Calculated properties

Calculations on an O vacancy with added H near the interface of amorphous La2O3 on amorphous SiO2 (3.1 Å into the amorphous La2O3 from interface 1) with HSE06 (remark: one site in one model; the glass itself may hold the carrier; a lower electronic state wasn't relaxed; this method missed its lab check) yield a 0/-1 trap level above the valence band edge of amorphous La₂O₃ of 4.38 eV.